DFT results

GGA-PBEsol gives the band of the antisymmetric deformation of CH3 bonded to C (8 modes per cell) at the reacting site after the step O-SiMe3* + [AlMe2(OiPr)]2 → O-Al2Me3(OiPr)2* + SiMe4 (earlier: SiMe3(NMe2) binds at O-H and loses NMe2 as HNMe2) on α-cristobalite SiO2(101) with 4.9 single silanols per nm² (1.6 nm² cell) (remark: not checked against measurements; the product may have lower forms) an infrared intensity (per cell, field normal to the surface) of 14 km/mol.